Simulation summary

monoclinic HfO2 (P21/c), Sr on Hf's site, net spin 1 μB at charge +1 and 0 μB at charge 0, in a metastable form at charge 0 by r²SCAN (remark: from an extrapolated curve; such barriers missed their lab check, and real ones can be far lower) => classical activation energy for electron capture at charge +1, from the CC diagram 1.43 eV
Sb substitutional at the Mo site of freestanding single-layer 2H-MoTe₂ by HSE06 (remark: such sites, shapes and spins missed their lab check) => separation between the Sb atom and its closest neighbour, Te, for q = +2 2.88 Å, QB(Sb) at q = +2 0.70 e, separation between the Sb atom and its closest neighbour, Te, for q = +1 2.87 Å, QB(Sb) at q = +1 0.71 e, separation between the Sb atom and its closest neighbour, Te, for q = 0 2.87 Å, QB(Sb) at q = 0 0.73 e
the aqueous cleavage of the Si-Ge bond of Si(OSiH3)(GeH3)2-GeH3 (a cluster model of SiGe under its native oxide) by F⁻, 3 further explicit waters, etchant at 1 mol/L, an alternative to the lowest path found, associative path by ωB97M-V/SMD//B3LYP-D4 (remark: this method missed its lab check; rough, as a constrained structure stands in for a saddle; ωB97M-V's barriers for Ge and SiGe are far above those from measured etch rates) => effective activation Gibbs energy at 25 °C (maximum rise above the lowest preceding minimum, reactants included) 64.5 kJ mol⁻¹
wurtzite gallium(III) nitride, germanium on the gallium site complexed with a gallium vacancy, charge -1, spin 1/2, about Cs symmetry, nucleus: N with 3 Ga at 1.85 to 1.86 Å, 3.49 Å from the atom with the most spin, mean of 2 alike by r2SCAN on HSE06 geometries (remark: in a test radical the isotropic part was over 25% off the all-electron value) => ¹⁴N isotropic hyperfine coupling constant 5.17 MHz, ¹⁴N dipolar HFCC A_dip (A∥ = A_iso + 2A_dip) 2.51 MHz